Calculated properties

ZrSiC2 (No. 186) | PBEsol | computed direct gap E_g,dir 0.833 eV
ordered Zr0.5Ti0.5N (No. 166), (10-10) slab, 3.6 Å thick | PBEsol | average DOS within approximately ±0.2 eV of the Fermi level 0.707 states/eV per atom
FeNi (R-3m), neutral Fe vacancy, 32-atom cell | PBEsol | average DOS within approximately ±0.4 eV of the Fermi level 1.122 states/eV per atom | degree of spin polarisation around E_F -43.60 % | total magnetization of the cell 48.31 μB | max. atomic spin moment m_s 2.501 μB
beta-GaSe (No. 194), isolated sheet, layer count 2 | PBE+D4 | electron affinity χ 3.93 eV; vs experimental value: GaSe (phase not stated): electron affinity 3.35 eV
AlB2-type MoB2, (11-20) slab, 9.1 Å thick | r2SCAN+SOC | average DOS within approximately ±0.2 eV of the Fermi level 0.455 states/eV per atom
AlGaIn4Sb6 (No. 6), neutral Sb antisite on the In site (site 4 of 4), 24-atom host supercell, chemical potentials taken from the elemental phases | PBE (remark: doubtful) | formation energy E_f 1.14 eV
MgCd2Se3 (No. 119), (1 0 0) slab, 4.3 Å thick | LDA | electron affinity χ 3.90 eV
Ni2P2S3Te3 (No. 8), isolated sheet, layer count 2 | rev-vdW-DF2 | cleavage energy E_cl 0.35 J m-2
GeSc2SeTe3 (No. 44) | PBEsol | a-axis lattice constant 5.710 Å | cell length b 5.802 Å | c 11.22 Å | calculated density 5.576 g cm⁻³ | mean nearest-neighbour distance 2.755 Å | minimum nearest-neighbour distance 2.590 Å
diamond-cubic Ge (No. 227) | r2SCAN | computed electronic band gap 0.35 eV
Si3Ge2Sn (No. 156) | PBE | a-axis lattice constant 4.065 Å | c 10.02 Å
ordered W0.25Mo0.75N (No. 164) | LDA | average DOS within approximately ±0.4 eV of the Fermi level 0.396 states/eV per atom
IrTiSi2 (No. 26), (0 1 0) slab, 9.3 Å thick | optB88-vdW | computed electronic band gap 0.00 eV
AuYGe (No. 186), (11-20) slab, 6.7 Å thick | r2SCAN | E_vac − E_F 4.23 eV
Zn3MgGe2Si2N8 (No. 1) | r2SCAN | CBM effective mass 0.28 m₀
Ag2Ru (No. 225), (1 1 1) slab, 14.4 Å thick | LDA | magnetization M 0.61 μB/atom
KF (Fm-3m), (110) surface, 20.6 Å film | PBE | computed electronic band gap 4.88 eV; vs experimental value: bulk KF (rocksalt, Fm-3m): band gap 10.9 eV (80 K, direct, Γ15(3/2)-Γ1 interband threshold, optical absorption)
PdAg3 (Pnnm), (100) surface, 5.0 Å film | PBE | mean nearest-neighbour distance 2.815 Å | extent of the slab's atomic coordinates along the surface normal 3.881 Å | minimum nearest-neighbour distance 2.785 Å
orthorhombic ZnAs, (0 1 0) slab, 11.0 Å thick | PW91 | ionisation energy 4.78 eV
AlInO3 (No. 9) | SevenNet-0 (machine-learned potential) | enthalpy of formation -2.23 eV per atom
TiZrSr2O6 (No. 87) | PBEsol | volume 12.7 Å³/atom
AlSb, (11-20)-cut slab, ~11 Å thick, outermost Sb replaced by As | LDA | electron affinity χ 4.21 eV
LiRhAl2 (Fm-3m) | vdW-DF-cx | average DOS within approximately ±0.4 eV of the Fermi level 0.372 states/eV per atom
Sb2OTe2 (No. 12) | PBE+D3(BJ) | average spacing between neighboring layers 5.657 Å
SnTaSe4 (No. 164), neutral missing Se atom (next to 3 Ta), 24-atom simulation cell | r2SCAN+D3(BJ) | average DOS within approximately ±0.4 eV of the Fermi level 0.232 states/eV per atom
ordered W0.5Mo0.5Te2 (No. 51), isolated sheet, 1-layer slab | PBE0@PBE | computed electronic band gap 2.26 eV
B2 AlCo (No. 221), (1 1 0) slab, 9.9 Å thick | r2SCAN | E_vac − E_F 4.92 eV
ordered Si0.5Ge0.125Sn0.375 (No. 6) | GFN1-xTB (tight binding) | volume 25.1 Å³/atom
ordered NaBr0.5Cl0.5 (No. 123), (1 1 0) slab, 11.5 Å thick | PBE+D3 (remark: doubtful: it includes the strain energy of another functional's geometry) | surface energy γ 0.29 J m-2
In2AlAs2Sb (Imm2) | SCAN (remark: doubtful: it includes the strain energy of another functional's geometry) | enthalpy of formation -0.30 eV per atom
Fe2VN3 (P3m1), (11-20) surface, 6.0 Å film | PBEsol | mean nearest-neighbour distance 1.777 Å | extent of the slab's atomic coordinates along the surface normal 4.735 Å | minimum nearest-neighbour distance 1.718 Å
Zn5CdO6 (No. 156), Y at the Zn position (site 2 of 5), on 1 of 15 sublattice sites | PBE | computed electronic gap between occupied and empty levels 0.000 eV